Simulation summary

crystal  symmetry  method  result
cubic CGa2Nb3  #213  DFT (r2SCAN)  real permittivity ε′ at 633 nm 1.6; ε″(633 nm) 27
orthorhombic Mg5Sc2Zr  #38  DFT (r2SCAN)  elastic stiffness C11 113 GPa; elastic stiffness C12 46.5 GPa; elastic stiffness C13 0.9 GPa; elastic stiffness C22 62.9 GPa; elastic stiffness C23 47.0 GPa; elastic stiffness C33 113 GPa